Simulation summary

a-Si3N4 with 4.3 NH2/nm² and 4.3 NH/nm², diethyl disulfide adsorbed, lateral cell area: 1.16 nm² by rev-vdW-DF2//r2SCAN+rVV10 (remark: not checked against measurements; one patch of a glass that a learned potential made; the slab has a lower form) => molecular adsorption energy (negative if bound) -0.66 eV